Calculated properties

- monoclinic ZrO2 (P21/c), Si on Zr's site next to Si on Zr's site, charge 0, C1 symmetry: PBEsol at r2SCAN's lattice ⟨d(Si–O)⟩ over 4 neighbours for the defect's Si with the shorter nearest O separation (72-site supercell, one k-point) 1.663 Å, average distance of 3 O neighbors from the defect's Si having the longer nearest-O distance, 72-site supercell with one k-point 1.798 Å
- amorphous In-Zn oxide (In:Zn = 2:1), In atom (bonded to 5 O at 2.06 to 2.35 Å), defect-free, quenched sample 5: HSE06 on r2SCAN geometries (remark: such values missed their lab check, which had only other elements; a learned potential made the glass) nuclear quadrupole interaction constant C_Q(¹¹⁵In) -224 MHz
- polar orthorhombic (Pca21) Hf0.25Zr0.75O2 with Ti on 3.12% of the cation sites, stress-free, one quasi-random Zr24Hf7TiO64 cell, single domain, axis 1 the long one and 3 along the polarization as counted from fluorite: PBEsol (remark: not checked against measurements) e33 -1.64 C/m2, e31 -1.95 C/m2, e32 -1.90 C/m2, e15 -0.35 C/m2, e24 0.76 C/m2
- amorphous Ga-Zn oxide (Ga:Zn = 1:1), Ga atom (bonded to 4 O; 3.21 Å from the defect) at interstitial H (charge -1; as H on metal; nearest metals Zn at 1.6 Å, Zn at 1.7 Å, Ga at 3.2 Å, Ga at 3.2 Å and Ga at 3.5 Å): r2SCAN (remark: not checked against measurements; a learned potential made the glass; usually not the lowest form at this charge; includes a lasting rearrangement of the glass; without the cell's charged background, about 0.2 eV higher per unit of positive charge; with the core hole its sign may differ) ΔE_B(Ga 1s, initial state) with respect to the pristine-film Ga average 0.29 eV, initial-state ΔBE(Ga 1s) vs. the same atom without the defect 0.05 eV